Simulation summary

the gas-phase reaction WF6 + cyclo[CH2SiH2CH2SiH2] → W(CH2SiH2CH2SiH2F)F5 (second reactant: a molecular model of a carbosilane ring of two Si; surface modeled: a low-k organosilicate) was studied in ωB97M-V//ωB97X-D3(BJ), where its Eckart κ(T) for the highest transition state at T = 100 °C equals 1, its Eckart κ(T) for the highest transition state at T = 200 °C equals 1, its Eckart κ(T) for the highest transition state at T = 300 °C equals 1 and its Eckart κ(T) for the highest transition state at T = 400 °C equals 1.

Within ωB97M-V//ωB97X-D3(BJ), the gas-phase protolysis SiH(CH3)3 + CH3OH → SiH(CH3)2(OCH3) + CH4 is found to have an Eckart κ(T) for the highest transition state at T = 100 °C of 2.2, an Eckart κ(T) for the highest transition state at T = 200 °C of 1.6, an Eckart κ(T) for the highest transition state at T = 300 °C of 1.4 and an Eckart κ(T) for the highest transition state at T = 400 °C of 1.2.

the gas-phase protolysis Rh(cod)Cp + CH3OH → Rh(CH3O)(cod) + CpH (cod: 1,5-cyclooctadiene) was studied in ωB97M-V//ωB97X-D3(BJ), where its Eckart κ(T) for the highest transition state at T = 100 °C equals 1, its Eckart κ(T) for the highest transition state at T = 200 °C equals 1, its Eckart κ(T) for the highest transition state at T = 300 °C equals 1 and its Eckart κ(T) for the highest transition state at T = 400 °C equals 1.

Within ωB97M-V//ωB97X-D3(BJ), the gas-phase abstraction Ir(MeCp)(cod) + H → Ir(cyclo[CH2CH2CHCHCH2CHCHCH])(MeCp) + H2 (cod: 1,5-cyclooctadiene) is found to have an Eckart κ(T) for the highest transition state at T = 100 °C of 2.9, an Eckart κ(T) for the highest transition state at T = 200 °C of 2, an Eckart κ(T) for the highest transition state at T = 300 °C of 1.6 and an Eckart κ(T) for the highest transition state at T = 400 °C of 1.4.

Within ωB97M-V//ωB97X-D3(BJ), the protonolysis reaction SiH2Cl2(g) + H2O2(g) → SiH2ClOOH(g) + HCl(g) is found to have an Eckart κ(T) for the highest transition state at T = 100 °C of 1.1, an Eckart κ(T) for the highest transition state at T = 200 °C of 1.1, an Eckart κ(T) for the highest transition state at T = 300 °C of 1 and an Eckart κ(T) for the highest transition state at T = 400 °C of 1.

the gas-phase ligand exchange Ti(N(CH3)2)3Cp + BH3 → TiH(N(CH3)2)2Cp + BH2N(CH3)2 was studied in ωB97M-V//ωB97X-D3(BJ), where its Eckart κ(T) for the highest transition state at T = 100 °C equals 1, its Eckart κ(T) for the highest transition state at T = 200 °C equals 1, its Eckart κ(T) for the highest transition state at T = 300 °C equals 1 and its Eckart κ(T) for the highest transition state at T = 400 °C equals 1.

the gas-phase ligand exchange Si(CH3)3(N(CH3)2) + Si2H6 → SiH(CH3)3 + CH3N(CH3)SiH2SiH3 was studied in ωB97M-V//ωB97X-D3(BJ), where its Eckart κ(T) for the highest transition state at T = 100 °C equals 1, its Eckart κ(T) for the highest transition state at T = 200 °C equals 1, its Eckart κ(T) for the highest transition state at T = 300 °C equals 1 and its Eckart κ(T) for the highest transition state at T = 400 °C equals 1.

the gas-phase reaction MoOCl4 + Si(OH)(CH3)(OSiH3)2 → MoO(OSi(CH3)(OSiH3)2)Cl3 + HCl (second reactant: a molecular model of a silanol beside a methyl; surface modeled: a low-k organosilicate) was studied in ωB97M-V//ωB97X-D3(BJ), where its Eckart κ(T) for the highest transition state at T = 100 °C equals 1, its Eckart κ(T) for the highest transition state at T = 200 °C equals 1, its Eckart κ(T) for the highest transition state at T = 300 °C equals 1 and its Eckart κ(T) for the highest transition state at T = 400 °C equals 1.

Within ωB97M-V//ωB97X-D3(BJ), the gas-phase ligand exchange Si(CH3)3(N(CH3)2) + AlH3 → SiH(CH3)3 + AlH2(N(CH3)2) is found to have an Eckart κ(T) for the highest transition state at T = 100 °C of 1, an Eckart κ(T) for the highest transition state at T = 200 °C of 1, an Eckart κ(T) for the highest transition state at T = 300 °C of 1 and an Eckart κ(T) for the highest transition state at T = 400 °C of 1.

Within ωB97M-V//ωB97X-D3(BJ), the gas-phase oxidative addition Ru(CH3)Cp(CO) + SiH2Cl2 → Ru(SiH2Cl)(CH3)CpCl(CO) is found to have an Eckart κ(T) for the highest transition state at T = 100 °C of 1, an Eckart κ(T) for the highest transition state at T = 200 °C of 1, an Eckart κ(T) for the highest transition state at T = 300 °C of 1 and an Eckart κ(T) for the highest transition state at T = 400 °C of 1.

Within ωB97M-V//ωB97X-D3(BJ), the gas-phase reaction WCl5 + SiH(OSiH3)3 → WHCl4 + SiCl(OSiH3)3 (second reactant: a molecular model of a hydride; surface modeled: silica) is found to have an Eckart κ(T) for the highest transition state at T = 100 °C of 1, an Eckart κ(T) for the highest transition state at T = 200 °C of 1, an Eckart κ(T) for the highest transition state at T = 300 °C of 1 and an Eckart κ(T) for the highest transition state at T = 400 °C of 1.

the gas-phase protolysis Pt(CH3)2(cod) + CH3OH → Pt(CH3O)(CH3)(cod) + CH4 (cod: 1,5-cyclooctadiene) was studied in ωB97M-V//ωB97X-D3(BJ), where its Eckart κ(T) for the highest transition state at T = 100 °C equals 4.4, its Eckart κ(T) for the highest transition state at T = 200 °C equals 2.3, its Eckart κ(T) for the highest transition state at T = 300 °C equals 1.7 and its Eckart κ(T) for the highest transition state at T = 400 °C equals 1.5.

the gas-phase ligand-exchange reaction GaF3 + Si2H6 → GaHF2 + SiH3SiH2F was studied in ωB97M-V//ωB97X-D3(BJ), where its Eckart κ(T) for the highest transition state at T = 100 °C equals 1, its Eckart κ(T) for the highest transition state at T = 200 °C equals 1, its Eckart κ(T) for the highest transition state at T = 300 °C equals 1 and its Eckart κ(T) for the highest transition state at T = 400 °C equals 1.

Within ωB97M-V//ωB97X-D3(BJ), the gas-phase ligand exchange Ni(CH2CHCH2)Cp + SiH2Cl2 → NiHCp + SiHCl2CH2CHCH2 is found to have a κ_Eckart at 100 °C for the highest TS on the triplet path of 1, a κ_Eckart at 200 °C for the highest TS on the triplet path of 1, a κ_Eckart at 300 °C for the highest TS on the triplet path of 1 and a κ_Eckart at 400 °C for the highest TS on the triplet path of 1.

the gas-phase oxidative addition Mo(CH2CHCH2)Cp(CO) + SiH2Cl2 → Mo(CH2CHCH2)(SiH2Cl)CpCl(CO) was studied in ωB97M-V//ωB97X-D3(BJ), where its Eckart κ(T) for the highest transition state at T = 100 °C equals 1, its Eckart κ(T) for the highest transition state at T = 200 °C equals 1, its Eckart κ(T) for the highest transition state at T = 300 °C equals 1 and its Eckart κ(T) for the highest transition state at T = 400 °C equals 1.

the gas-phase protolysis SiH2Cl2 + N2H4 → SiHCl2NHNH2 + H2 was studied in ωB97M-V//ωB97X-D3(BJ), where its Eckart κ(T) for the highest transition state at T = 100 °C equals 6.8, its Eckart κ(T) for the highest transition state at T = 200 °C equals 2.8, its Eckart κ(T) for the highest transition state at T = 300 °C equals 1.9 and its Eckart κ(T) for the highest transition state at T = 400 °C equals 1.6.

Within ωB97M-V//ωB97X-D3(BJ), the abstraction reaction SiH(CH3)3 + H → SiH(CH2)(CH3)2 + H2 in the gas phase is found to have an Eckart κ(T) for the highest transition state at T = 100 °C of 4.2, an Eckart κ(T) for the highest transition state at T = 200 °C of 2.4, an Eckart κ(T) for the highest transition state at T = 300 °C of 1.8 and an Eckart κ(T) for the highest transition state at T = 400 °C of 1.5.

the abstraction reaction SiBr4 + CH3 → SiBr3 + CH3Br in the gas phase was studied in ωB97M-V//ωB97X-D3(BJ), where its Eckart κ(T) for the highest transition state at T = 100 °C equals 1, its Eckart κ(T) for the highest transition state at T = 200 °C equals 1, its Eckart κ(T) for the highest transition state at T = 300 °C equals 1 and its Eckart κ(T) for the highest transition state at T = 400 °C equals 1.

the gas-phase reaction Hf(CH3O)3Cp + HOSiH2OSiH2OH → Hf(OSiH2OSiH2OH)(CH3O)2Cp + CH3OH (second reactant: a molecular model of a pair of neighbouring silanols; surface modeled: silica) was studied in ωB97M-V//ωB97X-D3(BJ), where its Eckart κ(T) for the highest transition state at T = 100 °C equals 1, its Eckart κ(T) for the highest transition state at T = 200 °C equals 1, its Eckart κ(T) for the highest transition state at T = 300 °C equals 1 and its Eckart κ(T) for the highest transition state at T = 400 °C equals 1.

Within ωB97M-V//ωB97X-D3(BJ), the gas-phase abstraction HfF4 + H → HfF3 + HF is found to have an Eckart κ(T) for the highest transition state at T = 100 °C of 1, an Eckart κ(T) for the highest transition state at T = 200 °C of 1, an Eckart κ(T) for the highest transition state at T = 300 °C of 0.99 and an Eckart κ(T) for the highest transition state at T = 400 °C of 0.98.

Within ωB97M-V//ωB97X-D3(BJ), the gas-phase reaction CH3CH2SH + SiH(NH2)3 → H2 + Si(NH2)3(SCH2CH3) (second reactant: a molecular model of a hydride on nitride; surface modeled: silicon nitride) is found to have an Eckart κ(T) for the highest transition state at T = 100 °C of 2, an Eckart κ(T) for the highest transition state at T = 200 °C of 1.5, an Eckart κ(T) for the highest transition state at T = 300 °C of 1.3 and an Eckart κ(T) for the highest transition state at T = 400 °C of 1.2.

Within ωB97M-V//ωB97X-D3(BJ), the protonolysis reaction WCl6(g) + N2H4(g) → W(NH2NH)Cl5(g) + HCl(g) is found to have an Eckart κ(T) for the highest transition state at T = 100 °C of 1.2, an Eckart κ(T) for the highest transition state at T = 200 °C of 1.1, an Eckart κ(T) for the highest transition state at T = 300 °C of 1.1 and an Eckart κ(T) for the highest transition state at T = 400 °C of 1.1.

Within ωB97M-V//ωB97X-D3(BJ), the gas-phase protolysis RhCl3 + HCOOH → Rh(HCOO)Cl2 + HCl is found to have a ratio of the Eckart tunneling-corrected to the uncorrected rate constant at 100 °C (highest TS, singlet pathway) of 1, a ratio of the Eckart tunneling-corrected to the uncorrected rate constant at 200 °C (highest TS, singlet pathway) of 1, a ratio of the Eckart tunneling-corrected to the uncorrected rate constant at 300 °C (highest TS, singlet pathway) of 1 and a ratio of the Eckart tunneling-corrected to the uncorrected rate constant at 400 °C (highest TS, singlet pathway) of 1.

the gas-phase ligand-exchange reaction MoOCl4 + Si2H6 → MoH(O)Cl3 + SiH3SiH2Cl was studied in ωB97M-V//ωB97X-D3(BJ), where its Eckart κ(T) for the highest transition state at T = 100 °C equals 1, its Eckart κ(T) for the highest transition state at T = 200 °C equals 1, its Eckart κ(T) for the highest transition state at T = 300 °C equals 1 and its Eckart κ(T) for the highest transition state at T = 400 °C equals 1.

Within ωB97M-V//ωB97X-D3(BJ), the gas-phase reaction Hf(CH3O)3Cp + Si(OH)2(OSiH3)2 → Hf(OSi(OH)(OSiH3)2)(CH3O)2Cp + CH3OH (second reactant: a molecular model of a geminal silanol; surface modeled: silica) is found to have an Eckart κ(T) for the highest transition state at T = 100 °C of 1, an Eckart κ(T) for the highest transition state at T = 200 °C of 1, an Eckart κ(T) for the highest transition state at T = 300 °C of 1 and an Eckart κ(T) for the highest transition state at T = 400 °C of 1.

Within ωB97M-V//ωB97X-D3(BJ), the gas-phase abstraction Pt(CH3)2(cod) + OH → Pt(cyclo[CH2CH2CHCHCH2CHCHCH])(CH3)2 + H2O (cod: 1,5-cyclooctadiene) is found to have an Eckart κ(T) for the highest transition state at T = 100 °C of 1, an Eckart κ(T) for the highest transition state at T = 200 °C of 1, an Eckart κ(T) for the highest transition state at T = 300 °C of 1 and an Eckart κ(T) for the highest transition state at T = 400 °C of 1.

Within ωB97M-V//ωB97X-D3(BJ), the homogeneous gas reaction WF6 + SiCl2 → W(SiCl2F)F5 (bond insertion) is found to have an Eckart κ(T) for the highest transition state at T = 100 °C of 1, an Eckart κ(T) for the highest transition state at T = 200 °C of 1, an Eckart κ(T) for the highest transition state at T = 300 °C of 1 and an Eckart κ(T) for the highest transition state at T = 400 °C of 1.

Within ωB97M-V//ωB97X-D3(BJ), the gas-phase reaction HF + Si(NH2)(OSiH3)3 → NH3 + SiF(OSiH3)3 (second reactant: a molecular model of an amino group on oxide; surface modeled: silicon oxynitride) is found to have an Eckart κ(T) for the highest transition state at T = 100 °C of 1, an Eckart κ(T) for the highest transition state at T = 200 °C of 1, an Eckart κ(T) for the highest transition state at T = 300 °C of 1 and an Eckart κ(T) for the highest transition state at T = 400 °C of 1.

the gas-phase protolysis RhCp(CO)2 + CH3OH → Rh(CH3O)(CO)2 + CpH was studied in ωB97M-V//ωB97X-D3(BJ), where its Eckart κ(T) for the highest transition state at T = 100 °C equals 1, its Eckart κ(T) for the highest transition state at T = 200 °C equals 1, its Eckart κ(T) for the highest transition state at T = 300 °C equals 1 and its Eckart κ(T) for the highest transition state at T = 400 °C equals 1.

the gas-phase abstraction Ru(chd)(CO)3 + NH2 → Ru(cyclo[CH2CHCHCHCHCH])(CO)3 + NH3 (chd: 1,3-cyclohexadiene) was studied in ωB97M-V//ωB97X-D3(BJ), where its Eckart κ(T) for the highest transition state at T = 100 °C equals 3.4, its Eckart κ(T) for the highest transition state at T = 200 °C equals 2.2, its Eckart κ(T) for the highest transition state at T = 300 °C equals 1.7 and its Eckart κ(T) for the highest transition state at T = 400 °C equals 1.5.

Within ωB97M-V//ωB97X-D3(BJ), the gas-phase reaction MoOF4 + SiCl(OSiH3)3 → MoOClF3 + SiF(OSiH3)3 (second reactant: a molecular model of a chloride; surface modeled: silica) is found to have an Eckart κ(T) for the highest transition state at T = 100 °C of 1, an Eckart κ(T) for the highest transition state at T = 200 °C of 1, an Eckart κ(T) for the highest transition state at T = 300 °C of 1 and an Eckart κ(T) for the highest transition state at T = 400 °C of 1.

the gas-phase ligand-exchange reaction Rh(CH2CHCH2)(CO)2 + Si2H6 → RhH(CO)2 + CH2CHCH2SiH2SiH3 was studied in ωB97M-V//ωB97X-D3(BJ), where its Eckart κ(T) for the highest transition state at T = 100 °C equals 1, its Eckart κ(T) for the highest transition state at T = 200 °C equals 1, its Eckart κ(T) for the highest transition state at T = 300 °C equals 1 and its Eckart κ(T) for the highest transition state at T = 400 °C equals 1.